Simulation summary

- Pd13Ga5 (space group C2/m): DFT-r2SCAN volume 14.7 Å^3/atom
- tetragonal CeIrGeO (space group P4/nmm): DFT-r2SCAN computed VBM–CBM gap 0.00 eV